According to MACE-MPA-0 (machine-learned potential), B33 NiTi in Cmcm, orthorhombic (remark: without LO-TO splitting) has a highest phonon wavenumber at q = 0 (without LO–TO splitting) of 215 cm-1.
According to r²SCAN, Ag1 Ba1 Na1 Sn1 Te4 in I-4, tetragonal (remark: doubtful) has a mean electronic dielectric constant ε∞ of 7.444 and a mean long-wavelength refractive index of 2.728.
According to optB88-vdW, Ba1 Ir1 Zr1 in P4/nmm, tetragonal has a mean atomic volume of 27.9 Å³/atom.
According to HSE, Hf1 Nb1 Ti1 Zn1 in P4mm, tetragonal has a mean atomic volume of 18.0 Å³/atom.
In experiments on unstrained Ni0.75Mn0.25 (Pm-3m), the saturation moment per atom is 1.02 μB (atomically ordered). At the HSE12s level, L12 MnNi3 (-1.6% biaxial strain in the (001) plane) shows a net spin moment of 1.67 μB per atom.
At the r2SCAN+SOC level, C5 Mo2 Ti1 W2 in P3m1, trigonal shows a net spin moment of 0.06 μB per atom.
At the MS1 level, lithium hydrogen selenide (LiHSe) in Cc, monoclinic (-1.6% uniaxial strain along [001]) (remark: doubtful: the cells may differ in a second way, such as a distortion that only some of them made, so their differences needn't come from the stated change) shows a uniaxial normal stress (compression negative) of -0.406 GPa.
At the HSE level, Mg2HgZn3S6 in P3m1 shows a calculated bandgap energy of 2.10 eV.